Calculated properties

WS2 [P-62c, #190] by HSE06+D3 => ΔHf -0.9 eV/atom; vs experiment: WS2 (C7, P63/mmc): formation enthalpy -259.4 kJ/mol, or -0.8962 eV/atom (298.15 K)
NiPtS2Cl2 [P-3m1, #164] by r²SCAN+rVV10 => ΔHf -0.8 eV/atom
Fe3CoNi2 [P-3m1, #164] by r2SCAN meta-GGA => ΔHf 0.0 eV/atom
Ti2Fe2Ir2ZnSi [R-3m] by r2SCAN meta-GGA => ΔHf -0.6 eV/atom
Be2AlPSe2 [Cmc2_1, #36] by HSE06 hybrid DFT => ΔHf -0.8 eV/atom
YScO2 [R-3m, #166] by r2SCAN meta-GGA => ΔHf -3.2 eV/atom
Hf2BeGeTe [P-6m2, #187] by r²SCAN+rVV10 => ΔHf -0.7 eV/atom
AlCr2Nb3O12 [P2/c, #13] by r2SCAN meta-GGA => ΔHf -2.8 eV/atom
ZnSc8Ti9N18 [P4/mmm] by r2SCAN meta-GGA => ΔHf -1.9 eV/atom
Ta2CP [P6_3/mmc, #194] by r2SCAN meta-GGA => ΔHf -0.8 eV/atom
Cs3Fe2AuAl2H12 [P-1] by r²SCAN+rVV10 => ΔHf -0.2 eV/atom
TlI2 [P21/c] by r²SCAN+rVV10 => ΔHf -0.4 eV/atom
Ti3Al2O [P4_132, #213] by r2SCAN meta-GGA => ΔHf -1.3 eV/atom
Cu2In3Ga [P-4m2] by DFT (PBEsol) => ΔHf 0.0 eV/atom
In3GaBi4 [P-43m] by r²SCAN+rVV10 => ΔHf 0.1 eV/atom
Tm2NiGe6 [Cmce, #64] by r2SCAN meta-GGA => ΔHf -0.6 eV/atom
CaGe3Se4 [R3] by HSE06 hybrid DFT => ΔHf -0.7 eV/atom
MgMnF4 [Cmmm, #65] by r²SCAN+U => ΔHf -3.4 eV/atom
ordered Ba3V2Se0.5S7.5 [Cc, #9] by r2SCAN meta-GGA => ΔHf -1.7 eV/atom
MgIn2S4 [C2/m, #12] by r²SCAN+rVV10 => ΔHf -1.0 eV/atom
Ba2SrAl6Si2O16 [C2] by r2SCAN meta-GGA => ΔHf -3.3 eV/atom
NaLa2FeO6 [P2_1/c, #14] by r²SCAN+U => ΔHf -2.7 eV/atom
La4Hf3O12 [R-3, #148] by r2SCAN meta-GGA => ΔHf -3.8 eV/atom
BaZnSnWO6 [R3m, #160] by r2SCAN meta-GGA => ΔHf -2.2 eV/atom